First-principles data

Mg6PtRh5 in Immm, #71 by r2SCAN → mean Bader basin volume (Mg) 5.1 Å³, mean Bader basin volume (Rh) 24.1 Å³, mean Bader basin volume (Pt) 26.7 Å³